First-principles data

HSE06 predicts that Ag1 Cu1 Ti1 (space group I4mm) has a bulk modulus of 122 GPa.
PBEsol predicts that Ga2 P1 Ti6 (space group P-62m) has a bulk modulus of 141 GPa.
CHGNet 0.3.0 (machine-learned potential) predicts that Mo1 Nb1 O4 (space group P-421m) (remark: doubtful: it relaxed to a cell whose proportions differ from the given one's by over 8%) has a bulk modulus of 182 GPa.
r2SCAN predicts that Lu3ZrO (space group Pm-3m) has a bulk modulus of 84 GPa.
PET-OMat-S (machine-learned potential) gives Co1 Pt2 Sn1 (space group P4/mmm) (remark: not the ground state) a bulk modulus of 165 GPa.
MACE-MPA-0+D3(BJ) (machine-learned potential) predicts that RbNa2OCl (space group P4/mbm) (remark: doubtful) has a bulk modulus of 37 GPa.
r2SCAN gives iridium(IV) oxide (IrO2) (space group Pa-3) a bulk modulus of 325 GPa.
PBEsol gives In3Ga2As2P3 (space group R3m) a bulk modulus of 66 GPa.
HSE06 gives Mo2 Ta1 W3 (space group P4/mmm) a bulk modulus of 296 GPa.
r2SCAN gives IrCd2 (space group Fm-3m) a bulk modulus of 104 GPa.
PBEsol gives Al1 N2 Y1 (space group P2/m) a bulk modulus of 181 GPa.
PET-OMAD-S (machine-learned potential) gives Ge1 Si5 (space group P2/m) a bulk modulus of 84 GPa.
PET-OMat-S (machine-learned potential) predicts that ZrTa2C (space group Cmmm) (remark: doubtful: the cell is unstable against strain in DFT) has a bulk modulus of 188 GPa.
MACE-MPA-0+D3(BJ) (machine-learned potential) predicts that Ag1 In1 Se1 Te1 (space group Cc) has a bulk modulus of 44 GPa.
PBEsol gives Cd3 S1 Te4 Zn2 (space group Imm2) a bulk modulus of 48 GPa.
rev-vdW-DF2 predicts that P5 Sb1 (space group Cm) has a bulk modulus of 32 GPa.